* galena (lead(II) sulfide), molybdenum atom occupying a lead lattice site: r2SCAN+rVV10 shortest Mo–S bond length, q = +1 2.55 Å, off-centre displacement of the Mo atom at charge +1 0.02 Å
* α-cristobalite SiO2(101) with 4.9 single silanols per nm², band of the bend of OH bonded to Si (mixed with the Si-O stretch of OH bonded to Si; motion of the slab's own bonds; the lower in wavenumber of 2 such; one mode per cell) at the reacting site before the step O-SiMe3* + [AlMe2(OiPr)]2 → O-Al2Me3(OiPr)2* + SiMe4 (earlier: SiMe3(NMe2) binds at O-H and loses NMe2 as HNMe2), 1.6 nm² cell: r2SCAN+rVV10 participation of the named motion in the band 38 %
* fluorinated anatase TiO2(101), with 5.2 terminal F and 5.2 bridging F per nm², etch step *TiF + HCl(g) → *TiF-Cl + H (on 1 O), where Cl is shared with Ti (HCl splitting its H-Cl bond), at a site with one Ti that starts bonded to O at 1.86, O at 1.93, O at 1.93, O at 1.96, O at 2.00 and F at 1.98 Å, 1.16 nm² cell: transition-state theory on RPBE//r2SCAN+rVV10 (remark: not checked against measurements; a lower path may exist) log10 of the reaction rate per free site in s⁻¹ from the gas phase at 1 Torr and 25 °C -40.7, log10 of the reaction rate per free site in s⁻¹ from the gas phase at 1 Torr and 250 °C -22.3, log10 of the reaction rate per free site in s⁻¹ from the gas phase at 1 Torr and 600 °C -12.5
* Mo/o-Hf0.5Zr0.5O2/Mo stack in short circuit ((001)-oriented Pca2_1 film, (110)-oriented metal), 8 cation planes thick, ordered alloy, bcc Mo strained to fit the film, abrupt single-domain model, polarization counted from cubic fluorite, with Nb in place of all the outermost cations and 1/2 O added for each outermost cation at its top interface, at the top electrode: PBEsol with a finer k-mesh on r2SCAN+rVV10 geometries (remark: the same calculation in r2SCAN+rVV10 missed its lab check; includes any change in the interface's bonding) ΔΦB for electrons (P away from electrode − P toward electrode) 0.31 eV
* bare AlN(10-10), surface Al atom (bonded to 3 N, and to I of the adsorbate; 0.1 Å below the adsorbate-free surface's top heavy atom) beside reacted SiH2I2 (split into H2ISi (on Al and N) and I (on Al)), coverage 1.08 per nm²: HSE06 ΔSCF on r2SCAN+rVV10 geometries (remark: its lab check passed, but had no case like this; its calibration, in a metal, may not carry over; other products may be lower) Al 2p3/2 core-level binding energy (CLBE, from the surface's pre-adsorption vacuum level, aligned to one measured peak) 77.71 eV
* amorphous mixed oxide of indium, gallium and zinc in the atomic proportions 3:1:2, O atom (neighbours Ga at 1.92 Å (which has 5 O), Zn at 2.07 Å (4 O), In at 2.12 Å (4 O), Zn at 2.25 Å (5 O); 3.31 Å from the defect) at an O vacancy (charge 0; the missing O was bonded to 3 In; nearest metals In at 1.9 Å, In at 1.9 Å, In at 2.3 Å, Zn at 3.5 Å and Zn at 3.5 Å), 1 eV broadening, energy scale calibrated to ZnO's measured peak: r2SCAN with a full core hole (remark: not checked against measurements; a learned potential made the glass) O K-edge absorption intensity at the top of peak 1 of 4 (as a cross section) 0.37 Mb, O K-edge XAS intensity at the top of peak 2 of 4 (as a cross section) 1.33 Mb, absolute height of the 3rd of 4 oxygen K-edge absorption peaks 0.67 Mb, σ_abs at the 4th of 4 O K-edge maxima 0.33 Mb
* bare zinc-blende ZnS(110), surface S atom (bonded to Zn, and to Si of the adsorbate; 1.8 Å above the adsorbate-free surface's top heavy atom) beside reacted SiCl4 (split into Cl3Si (on S and Zn) and Cl (on Zn)), coverage 0.82 per nm²: PBEsol ΔSCF on r2SCAN+rVV10 geometries (remark: its lab check passed, but had no case like this; other products may be lower) S 2p3/2 core-level binding energy (CLBE, from the surface's pre-adsorption vacuum level, aligned to one measured peak) 166.99 eV, ΔBE(S 2p3/2) vs. the substrate peak -0.18 eV
* a-In-Zn-O (cation ratio In:Zn = 1:5), Zn atom (bonded to 4 O; 3.45 Å from the defect) at an O vacancy (charge +2; the missing O was bonded to 4 Zn; nearest metals Zn at 2.2 Å, Zn at 2.2 Å, Zn at 2.3 Å, Zn at 2.6 Å and In at 2.9 Å): HSE06 on r2SCAN geometries (remark: such values missed their lab check; a learned potential made the glass) ⁶⁷Zn NMR quadrupolar coupling parameter C_Q 12.1 MHz
* gaseous Ir(OAc)2, name: bis(acetato)iridium: binary-encounter-Bethe (BEB) theory on G0W0 levels//ωB97X-D3(BJ) (remark: not checked against measurements) rate coefficient for ionization by electron impact (Maxwell–Boltzmann distribution, k_BT_e = 2 eV) 8.2e-16 m³/s, rate coefficient for ionization by electron impact (Maxwell–Boltzmann distribution, k_BT_e = 3 eV) 5.5e-15 m³/s, rate coefficient for ionization by electron impact (Maxwell–Boltzmann distribution, k_BT_e = 5 eV) 3.1e-14 m³/s, rate coefficient for ionization by electron impact (Maxwell–Boltzmann distribution, k_BT_e = 10 eV) 1.6e-13 m³/s
* In-doped antipolar orthorhombic Pbca ZrO2 with 6.25% In on the cation sites and 1.56% charge-compensating O vacancies on the O sites, clamped to the polar phase's (001) plane at -2% biaxial strain, in its own lowest orientation, one quasi-random Zr30In2O63 cell: r2SCAN+rVV10 mean qB(In) 2.00 e, mean qB(Zr) 2.69 e, mean qB(O) -1.34 e
* α-In2Se3-type monolayer of In2SeTe2 (Se-In-Te-In-Te from the bottom), the polar form is the one with its fourfold metal below, in the reversed form with its fourfold metal above, on the polar form's lattice: PBEsol with spin-orbit coupling (remark: not checked against measurements) Ev(Γ) vs. top-surface vacuum level -4.293 eV, conduction band edge at Γ with respect to the vacuum level above the slab -3.905 eV
* EtSH adsorbed on GaN(0001), with three Cl for every four top Ga atoms, coverage 0.95 per nm², intact: r2SCAN+rVV10 (remark: the slab has an unscreened polarization field) surface deformation energy 0.00 eV, distortion energy of the adsorbate, E_dist,ads 0.03 eV, E_int between the deformed adsorbate and surface -0.31 eV, adsorption energy contribution from nonlocal vdW correlation -0.20 eV